First-principles data

- 0.25 ML O(fcc)/Ir(111)-(2×2), surface Ir atom (bonded to 9 Ir, and to O of the adsorbate; 1.2 Å below the adsorbate-free surface's top heavy atom) beside intact adsorbed EtOH, surface coverage 0.98 nm⁻²: r2SCAN ΔSCF on r2SCAN+rVV10 geometries Ir 4f7/2 XPS peak position on a Fermi-referenced binding-energy scale calibrated with one measured line 60.45 eV, ΔBE(Ir 4f7/2) vs. the substrate peak -0.36 eV, initial-state contribution to the substrate-referenced iridium 4f7/2 binding-energy shift -0.39 eV, Ir 4f7/2 final-state shift vs. the substrate line 0.03 eV